First-principles data

Crystal  Case  Theory  Remark  Result
splitting of an adsorbed C₂H₆ molecule into 2 CH₃ adspecies on Al/Ru-terminated RuAl(110)  -  harmonic transition-state theory on RPBE//rev-vdW-DF2  only an estimate, as no saddle converged  log10 of the reverse rate constant in s⁻¹ at 300 °C, per site at unit coverages -4.4; base-10 logarithm of the reactive sticking coefficient at 300 °C -25.7
splitting of adsorbed SiBr₃Cl into adsorbed SiBr₃ and one chlorine adatom on the silicon-terminated (101̄1) plane of hexagonal MoSi₂  -  harmonic transition-state theory on RPBE//rev-vdW-DF2  the surface itself rearranges  log10 of the reverse rate constant in s⁻¹ at 300 °C, per site at unit coverages 0.9; base-10 logarithm of the reactive sticking coefficient at 300 °C -17.4
the reaction Ru(EtCp)* + O* → Ru(cyclo[C(CHCH3)CHCHCHCH])* + OH* on Ru(10-11)  -  harmonic transition-state theory on optB88-vdW//rev-vdW-DF2  the same calculation in rev-vdW-DF2 missed its lab check on barriers; an adsorbate's ring lies on the surface, and has nearly left its metal; the barrier may be too low, as DFT didn't follow the whole path  log10 of the reverse rate constant in s⁻¹ at 300 °C, per site at unit coverages 3.4
the reaction Zn(C2H5)* + WOF4* → Zn(C2H5)F* + WOF3* on W(110)  -  harmonic transition-state theory on RPBE//rev-vdW-DF2  an adsorbate has partly split; a lower path, on which other bonds change too, may exist; only an estimate, as no saddle converged  log10 of the reverse rate constant in s⁻¹ at 300 °C, per site at unit coverages -3.7
reaction MoCp(CO)2(NO)* + O* → Mo(CO)2(NO)* + cyclo[CH(O)CHCHCHCH]* on Mo(111)  -  harmonic transition-state theory on optB88-vdW//rev-vdW-DF2  the same calculation in rev-vdW-DF2 missed its lab check on barriers; the path's real top is probably higher; only an estimate, as no saddle converged  log10 of the reverse rate constant in s⁻¹ at 300 °C, per site at unit coverages 3.0
the reaction SiCl2I2* → SiClI2* + Cl* on Sc/Si-terminated ScSi(010) (axes c < a < b)  -  harmonic transition-state theory on r2SCAN+rVV10//rev-vdW-DF2  the same calculation in rev-vdW-DF2 missed its lab check on barriers; a lower path, on which other bonds change too, may exist; it probably has a faster way to split; only an estimate, as no saddle converged; a reactant or product has no intact minimum  log10 of the reverse rate constant in s⁻¹ at 300 °C, per site at unit coverages -24.0
reaction Al(C2H5)2(hfac)* → Al(C2H5)2* + hfac* on Al/Cu-terminated θ-CuAl2(101)  hfac: hexafluoroacetylacetonate  harmonic transition-state theory on rev-vdW-DF2  this method missed its lab check on barriers; the surface itself rearranges; the path may rise further; only an estimate, as no saddle converged  log10 of the reverse rate constant in s⁻¹ at 300 °C, per site at unit coverages 8.8
step MoO(OH)Cl₂* + H* → MoOCl₂* + H₂O* on Mo₅Si₃(110) with Si termination  -  harmonic transition-state theory on rev-vdW-DF2  this method missed its lab check on barriers; close to its periodic image, so may depend on the cell's size; the barrier may be far too high, as the path may not begin at the reactant's lowest pose; only an estimate, as no saddle converged  log10 of the reverse rate constant in s⁻¹ at 300 °C, per site at unit coverages 4.9
the reaction MoO2* → MoO* + O* on Si-terminated Mo3Si(110) precovered with 14.8 Si per nm²  1.35 nm² cell  harmonic transition-state theory on optB88-vdW//rev-vdW-DF2  the same calculation in rev-vdW-DF2 missed its lab check on clean surfaces' barriers; the surface itself rearranges; an adsorbed state may be short-lived; the layer has a lower arrangement that the search missed; the saddle has no imaginary mode on a rigid slab; a lower path, on which other bonds change too, may exist; the barrier may be too low, as DFT didn't follow the whole path  log10 of the reverse rate constant in s⁻¹ at 300 °C, per site at unit coverages 0.2
reaction Rh(EtCp)(CO)2* → Rh(CO)2* + (EtCp)* on Rh(111)  -  harmonic transition-state theory on optB88-vdW//rev-vdW-DF2  the same calculation in rev-vdW-DF2 missed its lab check on barriers; a ligand is bound by another atom than usual; it probably has a faster way to split; DFT didn't follow the whole path  log10 of the reverse rate constant in s⁻¹ at 300 °C, per site at unit coverages 5.7
N₂H₄ + F → NH₂NH + HF reaction with all species adsorbed on Ir(100)  -  harmonic transition-state theory on RPBE//rev-vdW-DF2  -  log10 of the reverse rate constant in s⁻¹ at 300 °C, per site at unit coverages 9.0
SiH₂Cl₂* → SiH₂Cl* + Cl* reaction on PF₃-precovered (3.1 PF₃/nm²) RuSi(110) of CsCl type with Ru/Si termination  surface cell area 0.97 nm²  harmonic transition-state theory on rev-vdW-DF2  this method missed its lab check on clean surfaces' barriers; the barrier may be too high, as the path starts above the reactants' lowest state  log10 of the reverse rate constant in s⁻¹ at 300 °C, per site at unit coverages 6.3; base-10 logarithm of the reaction probability per incident gas molecule at 300 °C, if not blocked by the layer -0.8
C2 dissociation (C2* → 2 C*) on the mixed Al/Co termination of CoAl(110)  -  harmonic transition-state theory on RPBE//rev-vdW-DF2  the saddle has no imaginary mode on a rigid slab; the surface itself rearranges  log10 of the reverse rate constant in s⁻¹ at 300 °C, per site at unit coverages -1.7
N₂H₄ + I → NH₂NH + HI reaction with all species adsorbed on Cu(111)  -  harmonic transition-state theory on RPBE//rev-vdW-DF2  the path's real top is probably higher; only an estimate, as no saddle converged  log10 of the reverse rate constant in s⁻¹ at 300 °C, per site at unit coverages 11.9
the reaction Co(CO)3* → Co(CO)2* + CO* on Si-terminated CoSi2(111) precovered with 2.7 Co per nm²  1.12 nm² cell  harmonic transition-state theory on r2SCAN+rVV10//rev-vdW-DF2  the same calculation in rev-vdW-DF2 missed its lab check on clean surfaces' barriers; may include the slab's own magnetism; the program warned about an electronic state  log10 of the reverse rate constant in s⁻¹ at 300 °C, per site at unit coverages 10.4
reaction Ti(cyclo[CCHCHCHCH])(Cp)* → Ti(Cp)* + cyclo[CCHCHCHCH]* on Si/Ti-terminated C54-TiSi2(131) (axes a < b < c)  -  harmonic transition-state theory on optB88-vdW//rev-vdW-DF2  the same calculation in rev-vdW-DF2 missed its lab check on barriers; the saddle has no imaginary mode on a rigid slab  log10 of the reverse rate constant in s⁻¹ at 300 °C, per site at unit coverages 7.1
the reaction CO* → C* + O* on Si-terminated NiSi2(111) precovered with 15.6 Si per nm²  1.15 nm² cell  harmonic transition-state theory on r2SCAN+rVV10//rev-vdW-DF2  the same calculation in rev-vdW-DF2 missed its lab check on clean surfaces' barriers; the surface itself rearranges; an adsorbed state may be short-lived; the barrier may be too high, as the path starts above the reactants' lowest state  log10 of the reverse rate constant in s⁻¹ at 300 °C, per site at unit coverages 1.5
reaction HfCp2(NH)Cl* → HfCp2(NH)* + Cl* on Hf/N-terminated HfN(100)  -  harmonic transition-state theory on rev-vdW-DF2  this method missed its lab check on barriers; an adsorbate's ring lies on the surface, and has nearly left its metal  log10 of the reverse rate constant in s⁻¹ at 300 °C, per site at unit coverages 6.4
reaction Mo(C6H6)2* → Mo(cyclo[CCHCHCHCHCH])(C6H6)* + H* on Mo/N-terminated β-Mo2N(001)  -  harmonic transition-state theory on optB88-vdW//rev-vdW-DF2  the same calculation in rev-vdW-DF2 missed its lab check on barriers; an adsorbate's ring lies on the surface, and has nearly left its metal  log10 of the reverse rate constant in s⁻¹ at 300 °C, per site at unit coverages -15.4
reaction SiH2I2* → SiHI2* + H* on Si-terminated IrSi(011) (axes b < a < c) precovered with 2.5 CH2CHCH2 per nm²  surface cell area 1.57 nm²  harmonic transition-state theory on optB88-vdW//rev-vdW-DF2  the same calculation in rev-vdW-DF2 missed its lab check on clean surfaces' barriers; the layer rearranges into a higher form than its reference, and a lower one may exist  log10 of the reverse rate constant in s⁻¹ at 300 °C, per site at unit coverages -4.2
reaction TaH2(NH2)Cp2* → TaH2Cp2* + NH2* on N-terminated ε-TaN(10-11)  -  harmonic transition-state theory on rev-vdW-DF2  this method missed its lab check on barriers; an adsorbate's ring lies on the surface, and has nearly left its metal; the barrier may be too low, as DFT didn't follow the whole path  log10 of the reverse rate constant in s⁻¹ at 300 °C, per site at unit coverages -6.3
reaction Al(EtCp)* → Al* + (EtCp)* on Al-terminated NiAl(100)  -  harmonic transition-state theory on RPBE//rev-vdW-DF2  the barrier may be far too high, as the path may not begin at the reactant's lowest pose  log10 of the reverse rate constant in s⁻¹ at 300 °C, per site at unit coverages 1.7; base-10 logarithm of the reactive sticking coefficient at 300 °C 0.0
reaction HN(CH3)2* → N(CH3)2* + H* on Al-terminated γ-TiAl(110) precovered with 8.8 C per nm²  surface cell area 1.37 nm²  harmonic transition-state theory on r2SCAN+rVV10//rev-vdW-DF2  the same calculation in rev-vdW-DF2 missed its lab check on clean surfaces' barriers; the surface itself rearranges; the layer rearranges into a lower form than its reference; an adsorbed state may be short-lived; the layer has a lower arrangement that the search missed; counts from the reactant's rearranged layer; may include a further rebuilding of the surface; the layer is metastable; the slab's lower magnetic state isn't used  log10 of the reverse rate constant in s⁻¹ at 300 °C, per site at unit coverages 1.4
the reaction Ni(CH2CHCH)* → Ni* + CH2CHCH* on Ni-terminated δ-Ni2Si(100) (axes b < a < c) precovered with 8.6 SiCl per nm²  1.05 nm² cell  harmonic transition-state theory on rev-vdW-DF2  this method missed its lab check on clean surfaces' barriers; the layer rearranges into a lower form than its reference; the surface itself rearranges; the layer rearranges into a higher form than its reference, and a lower one may exist; the layer has a lower arrangement that the search missed; the barrier may be far too high, as the path may not begin at the reactant's lowest pose; the saddle has no imaginary mode on a rigid slab  log10 of the reverse rate constant in s⁻¹ at 300 °C, per site at unit coverages 6.9